DFT results

r²SCAN+rVV10 gives a surface O atom (bonded to 3 Ru; 2.4 Å below the surface's top heavy atom; one of 6 alike) of pristine RuO2(110) an O-Ru bond length (min) of 1.93 Å and a max. O-Ru bond distance of 2.04 Å.
r²SCAN+rVV10 predicts that a surface O atom (bonded to 3 Ru, and to Al of the adsorbate; 0.1 Å above the adsorbate-free surface's top heavy atom) beside intact adsorbed AlCl3 on Ru(0001), with a quarter layer of O in hcp hollows (2×2) (coverage 0.99 per nm²) has an O-Ru bond length (min) of 2.09 Å, a max. O-Ru bond distance of 2.11 Å and a bond length between surface O and adsorbate Al of 1.79 Å.